Computed values

* amorphous InGaO_x (In/Ga = 1/5), In atom (bonded to 6 O; 2.66 Å from the defect) at interstitial H (charge -1; as a hydroxyl; nearest metals Ga at 2.5 Å, In at 2.7 Å, Ga at 2.7 Å, Ga at 2.9 Å and Ga at 2.9 Å): r2SCAN meta-GGA (remark: such values missed their lab check, which had only other elements; a learned potential made the glass; metals trap two of the electrons, and in HSE06 such forms are almost never as stable as charge +1) ¹¹⁵In quadrupole coupling C_Q (eQV_zz/h) -267 MHz, electric-field-gradient (EFG) asymmetry η 0.69
* gaseous W(tBu)Cl5, name: (tert-butyl)pentachlorotungsten: G0W0@ωB97X-D3(BJ)//ωB97X-D3(BJ) (remark: not checked against measurements) ionization energy of occupied level 13, counted from the highest, degenerate levels grouped 14.3 eV, ionization energy of occupied level 14, counted from the highest, degenerate levels grouped 14.4 eV, ionization energy of occupied level 15, counted from the highest, degenerate levels grouped 15.1 eV, ionization energy of occupied level 16, counted from the highest, degenerate levels grouped 15.5 eV, ionization energy of occupied level 17, counted from the highest, degenerate levels grouped 15.9 eV, ionization energy of occupied level 18, counted from the highest, degenerate levels grouped 16.3 eV
* pristine (010) facet of Pnma NiSi (smallest lattice constant b), C atom (bonded to 3 H and C; one of 6 alike) of intact adsorbed W(NtBu)2(NMe2)2, θ = 0.44 nm⁻²: RPBE ΔSCF on r2SCAN+rVV10 geometries (remark: its lab check passed, but had no case like this; the thin slab distorts; the surface is metastable, as it has a lower form; partly dissociated, with a bond stretched by over 18%; a charge-transfer final state, so the main line may lie higher) C 1s BE (vs. E_F, one-point calibration to experiment) 285.19 eV
* the aqueous cleavage of the Si-H bond of Si(OSiH3)3-H (a cluster model of silicon's native oxide) by OH⁻, 3 further explicit waters, etchant at 1 mol/L, associative path: DLPNO-CCSD(T)/CBS//B3LYP-D4 plus ωB97M-V/SMD solvation (remark: this method missed its lab check; in ωB97M-V/SMD it lies below a neighboring minimum, so is no barrier from that side) Gibbs free energy change at 25 °C from the isolated reactants to the third transition state (transfer of hydrogen) 23.9 kJ/mol
* elemental ruthenium (space group #194), interstitial S diffusion, (001) in-plane, fastest direction overall, S₂ gas at 1 bar, extrapolated from infinite dilution assuming no compound forms: RPBE + harmonic transition-state theory on rescaled r2SCAN geometries and vibrations (remark: not checked against measurements; the small cell strains the interstitial, raising its energy; the small cell strains the saddle, raising its energy) log₁₀ of the permeability Φ (atoms m⁻¹ s⁻¹) at 100 °C -40.6, log₁₀ of the permeability Φ (atoms m⁻¹ s⁻¹) at 400 °C -14.8, log₁₀ of the permeability Φ (atoms m⁻¹ s⁻¹) at 800 °C -2.8
* uncovered (0001) face of cobalt, surface Co atom (bonded to H and 9 Co; level with the adsorbate-free surface's top heavy atom; one of 4 alike) beside the adsorbed product of the step SiH3* → SiH2* + H* (earlier: SiH4 dissociates at its bond to H), θ = 1.19 nm⁻²: RPBE ΔSCF on r2SCAN+rVV10 geometries (remark: its lab check passed, but had no case like this; the product may have lower forms; about the mean of a spin-split line) Co 2p3/2 binding energy shift relative to the substrate peak -0.13 eV
* Si(100)-(2×1) with two F atoms per dimer, one at each end, F atom (bonded to Si of the surface; one of 3 alike) of reacted ClF3 (split into Cl (on Si) and 3 × F (on Si)), θ = 0.85 nm⁻²: r2SCAN ΔSCF on r2SCAN+rVV10 geometries (remark: not checked against measurements; other products may be lower) core-level F 1s binding-energy shift relative to F bonded to Cl in gaseous ClF₃, a mean over 3 such atoms -0.82 eV, initial-state effect on the fluorine 1s binding-energy shift with respect to F bound to Cl in gas-phase ClF₃, an average over 3 such atoms 0.36 eV, fluorine 1s shift, final-state (screening) part, relative to F bonded to Cl in gaseous ClF₃, averaged over 3 such atoms -1.18 eV
* gas-phase dissociative electron attachment e⁻ + TeCl(OSiMe3) → TeCl + OSiMe3⁻: PBE0-D3(BJ)//ωB97X-D3(BJ) (remark: not checked against measurements) thermochemical threshold E_th(0 K) 0.00 eV
* IGZO (space group #160), point defect Ag_{Zn}, ordered host, defect in charge state +1: HSE06 (partly with r2SCAN force constants) + T-matrix (remark: not checked against measurements; the defect's scattering is probably a little low; a charged defect's resonance can depend on the cell's size; the real, disordered material conducts heat much less well) lowest-lying phonon scattering resonance frequency, phase-shift derived, sharp or broad 2.0 THz
* HfH(NH)Cl* on Hf/N-terminated HfN(100): rev-vdW-DF2 (remark: this method missed its lab check) E_form using solid Hf and HCl, NH₃ and H₂ gases as references -4.16 eV
* hafnium(IV) oxide (space group #29), Vac_{O}-Sr_{Hf} associate, charge +1, spin 1/2, on the O site with 3 Hf at a mean 2.10 Å, about C1 symmetry, nucleus: O with 3 Hf at 2.12 to 2.16 Å and 1 Sr at 2.72 Å, 2.66 Å from the atom with the most spin: r2SCAN on HSE06 geometries (remark: this charge is never the stable one; the electron may be partly the host's own; the sign means little, as η is near 1) oxygen-17 quadrupole coupling constant (QCC) 1.67 MHz
* bare Cu(110), ordered monolayer of the amine C4H11N (R-NH2 → RNH2*, R = butyl), 3.72 molecules per nm², 1 per cell: BEEF-vdW on rev-vdW-DF2 geometries (remark: not checked against measurements) work function of the surface without the monolayer 4.66 eV
* clean (001)-oriented monoclinic ZrO₂ surface, Cl atom (bonded to Zr of the surface) of reacted MoO2Cl2 (split into ClMoO2 (on O and Zr) and Cl (on Zr)), θ = 0.93 nm⁻²: r2SCAN ΔSCF on r2SCAN+rVV10 geometries (remark: not checked against measurements; the surface is metastable, as it has a lower form; other products may be lower) E_B(Cl 2p3/2) − E_B(Cl 2p3/2, Cl bonded to Mo in MoO₂Cl₂ gas) -3.33 eV, initial-state term of ΔE_B(Cl 2p3/2) relative to Cl attached to Mo in MoO₂Cl₂ gas -2.09 eV, final-state effect on the Cl 2p3/2 core-electron binding energy shift from Cl bonded to Mo in gaseous MoO₂Cl₂ -1.24 eV
* tantalum nitride (Ta₄N₅) (space group #87), interstitial Ca diffusion: PBEsol on r2SCAN geometries (remark: not checked against measurements) migration energy for three-dimensional diffusion 5.67 eV, solution energy at the highest saddle point, relative to bulk Ca 5.66 eV
* splitting of surface-bound AlH(CH₃)₂ into surface-bound Al(CH₃)₂ and H on the Al/Rh-terminated (110) face of RhAl already carrying 7.9 CH₃ adsorbates per square nanometer, lateral cell area: 1.01 nm²: RPBE//rev-vdW-DF2 (remark: the surface itself rearranges; the layer rearranges into a higher form than its reference, and a lower one may exist; it binds differently on the clean surface; the clean surface's value is doubtful) transition-state destabilization relative to the clean surface, both energies referenced to the gas (positive = less stable) 2.91 eV
* rutile magnesium difluoride, point defect Wᵢ: r2SCAN with HSE06 band edges (remark: a lower state may be missing; spin-orbit coupling matters here, and is left out; less sure for a partly filled d or f shell; the host's gap may be too narrow) charge-state transition level (+1/0) referenced to the VBM 7.42 eV, charge-state transition level (+1/0) under the CBM 2.05 eV, charge-state transition level (0/-1) referenced to the VBM 8.37 eV, charge-state transition level (0/-1) under the CBM 1.10 eV
* Cu at the coincidence boundary between Mo (001) and TiN (001), solute at an Mo site, 1.6 Å from the interface plane, 0.79 nm² of interface per solute atom, matching 8:9 surface unit cells, rotated 45°, TiN at -0.7% and -0.7% strain: r2SCAN meta-GGA (remark: not checked against measurements; an idealized interface, with no sites tried inside the TiN) segregation energy from substitutional solution in bulk molybdenum (negative when the solute is bound) -0.85 eV
* cobalt palladium tantalum selenide (Co₂PdTa₄Se₁₂) (space group #12), DFT-r2SCAN optimised structure, b_0 < a_0 < c_0: LAK + Boltzmann transport with a constant mean free path (remark: the same calculation in r2SCAN missed its lab check; without dispersion, so weakly bound layers or chains may lie too far apart; its Fermi surface is small, so slight doping could change this greatly; may not be converged; so anisotropic that a polycrystal's value can lie far from the mean; numerically unsure, as it hardly conducts in one direction) low-field ordinary Hall constant at 295 K, averaged over field directions (positive if hole-like) -110 ×10⁻¹⁰ m³/C
* α-cristobalite SiO2(101) with 4.9 single silanols per nm², band of the bend of OH bonded to Hf and Si (mixed with the Si-O stretch of OH bonded to Si; bend of OH bonded to Si; 2 modes per cell) at the reacting site before the step Hf-O-H* + Zr(NMe2)4 → Hf-O-Zr(NMe2)3* + HNMe2 (earlier: HfCl4 binds at O-H and loses Cl as HCl, then H2O replaces the grafted group's Cl with OH, releasing HCl (three times)), 1.6 nm² cell: r2SCAN+rVV10 (remark: such values missed their lab check in r2SCAN+rVV10) mean harmonic wavenumber weighted by IR intensity 1005 1/cm
* amorphous GaZnO_x (Ga/Zn = 2/1), O atom (neighbours Ga at 1.87 Å (which has 4 O), Ga at 1.90 Å (4 O), Ga at 1.91 Å (4 O); 2.51 Å from the defect) at an O vacancy (charge 0; the missing O was bonded to 2 Ga and 1 Zn; nearest metals Ga at 1.6 Å, Zn at 1.8 Å, Ga at 2.3 Å, Ga at 2.5 Å and Zn at 3.4 Å), broadening width 1 eV, energies corrected to reproduce the experimental peak in ZnO: r2SCAN with a full core hole (remark: such values missed their lab check; a learned potential made the glass) photon energy at which the O K-edge absorption cross section first reaches 0.25 Mb 533.18 eV, normalized first moment of the O K-edge XAS spectrum over 528–548 eV 538.57 eV, O K-edge XAS peak position (1st of 2 peaks) 534.7 eV, O K-edge XAS peak position (peak 2 of 2) 536.5 eV
* the reaction Si3H8* → SiH3SiH2SiH2* + H* on Si-terminated C54-TiSi2(111) precovered with 10.3 CH3 per nm², 1.36 nm² cell: optB88-vdW//rev-vdW-DF2 (remark: the same calculation in rev-vdW-DF2 missed its lab check on clean surfaces' barriers; the surface itself rearranges; it may split as it lands; the layer has a lower arrangement that the search missed; the layer rearranges into a lower form than its reference; may include a further rebuilding of the surface; the barrier may be too low, as DFT didn't follow the whole path) E_TS − E_IS, with the adsorbed reactant as initial state 1.88 eV
* (111) face of Ge with one Ge–H bond per top-layer atom, ordered monolayer of the alkene C12H7F17 (Ge-H* + R-CH=CH2 → Ge-CH2CH2R*, R = 1H,1H,2H,2H-perfluorodecyl), 2-molecule cell, 2.89 molecules/nm²: rev-vdW-DF2 number of gauche dihedrals in the tail chains 0 per cell, mean molecule–substrate bond count 1 per molecule, average length of the bonds between the molecule's carbon and surface germanium 2.01 Å
* hexagonal lanthanum sesquioxide (space group #164), point defect Sc_{La}, charge +1, spin 1/2, about Cs symmetry, nucleus: La with 7 O at 2.33 to 2.71 Å, 5.25 Å from the atom with the most spin, mean of 2 alike: PBEsol on HSE06 geometries Voronoi atomic spin population ρ 0.001 electrons
* ordered Ga₀.₇₅Al₀.₂₅P (space group #215), vanadium dopant on an Al site, alloy with ordered site occupancies: HSE06 hybrid DFT (remark: this method missed its lab check on levels) zero-phonon line (ZPL) for hole capture at q = -1 1.73 eV, E_rel (h⁺ capture at q = -1) 0.19 eV, average vibrational quantum for hole capture by a center of charge -1 31 meV, lower bound to the Huang-Rhys S factor for hole capture at a centre in charge state -1 6.0, classical barrier for nonradiative hole capture in charge state -1 3.18 eV, peak emission energy E_em for hole capture at charge -1 (if radiative) 1.54 eV
* GaN(101̄0) slab with a single H adsorbed on every top-layer N and a single NH₂ on every top-layer Ga, band of the N-H stretch of hydrogen-bonded NH2 bonded to Ga (one mode per cell) at the reacting site after the step N-H* + SiMe3(NMe2) → N-SiMe3* + HNMe2, A_cell = 1.0 nm²: DFT (PBEsol) (remark: another conformer than in r2SCAN+rVV10; the product may have lower forms) harmonic frequency 3260 1/cm
* sixfold-coordinated site on the α-AlF₃ (011̄2) surface, reaction Al(CH3COO)* + 2 F* → Al vacancy + AlF2(CH3COO)(g) at a top Al atom (originally bonded to 6 F), A = 1.92 nm² per surface cell: ωB97M-V//r2SCAN+rVV10 (remark: not checked against measurements) ΔE_des of the etch product 6.33 eV
* tetragonal (P42/nmc) Hf0.75Zr0.25O2 with Ga on 12.5% of the cation sites and compensating vacancies on 3.12% of the O sites, stress-free, one quasi-random Hf21Zr7Ga4O62 cell: DFT-LDA (remark: not checked against measurements; the tetragonal cell is distorted, and is tetragonal only on average) tr(ε_∞)/3 5.14
* Ca atom dissolved interstitially in amorphous La₂O₃, midgap Fermi level: HSE06 on r2SCAN geometries (remark: not checked against measurements; a learned potential made the glass) ground-state charge state 2 e
* thermal ALD of ZrAl3 on Al-terminated D023-ZrAl3(110) from ZrI4, then Al(CH3CH(CH2)CH3)3, doses: 10 Pa for 2 s then 100 Pa for 10 s, with 5 s purges: a mean-field microkinetic model on r2SCAN+rVV10//rev-vdW-DF2 (worse than guessing on published processes) (remark: this model missed its lab check; growth, off the film's composition; the co-reactant alone keeps depositing its own metal) net Al growth per cycle at 100 °C 19 atoms/nm², net Zr growth per cycle at 100 °C 1.2 atoms/nm²
* amorphous InZnO_x (In/Zn = 1/1), O atom (neighbours Zn at 1.92 Å (which has 4 O), In at 2.10 Å (5 O), In at 2.25 Å (7 O)), quenched sample no. 7, free of defects, convolved with a 1 eV broadening function, energies calibrated on the observed peak of ZnO: r2SCAN with a full core hole (remark: such values missed their lab check; a learned potential made the glass) photon energy at which the O K-edge absorption cross section first reaches 0.25 Mb 530.81 eV, normalized first moment of the O K-edge XAS spectrum over 528–548 eV 538.41 eV, O K-edge XAS peak position (1st of 4 peaks) 532.5 eV, O K-edge XAS peak position (peak 2 of 4) 536.4 eV, O K-edge absorption peak energy (3rd of 4 peaks) 541.5 eV, photon energy of the 4th of 4 absorption maxima at the oxygen K edge 546.8 eV
* (101̄4) NiCl₂, reaction Ni* + 2 Cl* + 2 Hacnac(g) → Ni vacancy + Ni(acnac)2(g) + 2 HCl(g) (acnac = 4-iminopent-2-en-2-olate) at a top Ni atom (originally bonded to 5 Cl), A = 1.44 nm² per surface cell: ωB97M-V//r2SCAN+rVV10 (remark: r2SCAN+rVV10 missed its lab check on which materials etch) net reaction energy per atom removed 2.71 eV
* SiH₄* → SiH₃* + H* step on CoSi₂(111) with Si termination and 3.4 EtCp per nm² preadsorbed, lateral cell area: 1.49 nm²: harmonic transition-state theory on RPBE//rev-vdW-DF2 (remark: the layer has a lower arrangement that the search missed; the barrier may be too high, as the path starts above the reactants' lowest state; DFT didn't follow the whole path) log10 of the reactive uptake coefficient at 300 °C, excluding site blocking by the layer -12.8